DFT results

Crystal & Space group & Case & Theory & Remark & Mean electron mass [electron masses] \\
\hline
B2NP & Pmc21 & - & HSE12 & - & 0.35 \\
HfSSe & C2/c, monoclinic & sheet, 1-layer & rev-vdW-DF2 & doubtful & 0.38 \\
KGeVCl6 & P312 & - & TASK & doubtful: the gap is so narrow that the bands may be inverted & 3.93 \\
BaCaMg2P2H2 & Imma & - & PBEsol & doubtful & 0.45 \\
Ag4ZnMgSi2S8 & Amm2, orthorhombic & - & PBEsol & - & 0.20 \\
VBi2SbO8 & I-4, tetragonal & - & PBEsol & doubtful & 2.76 \\
HgCd2S2Se & Cmc21, orthorhombic & - & r2SCAN+SOC & - & 0.09 \\
AlIrRuTi & F-43m, cubic & - & r2SCAN & - & 0.43 \\
SnPt4Zr4GeSi2 & Pm, monoclinic & - & r2SCAN+rVV10 & - & 1.04 \\
Ga4Se3S & C2/m, monoclinic & sheet, thickness of 2 layers & r2SCAN+D3(BJ) & - & 0.26 \\
SnSr2I6 & C2/m, monoclinic & sheet, 1-layer & HLE17 & - & 0.69 \\
Pb2KC2O6F & P63/mmc, hexagonal & sheet, thickness of 2 layers & vdW-DF-C09 & - & 0.94 \\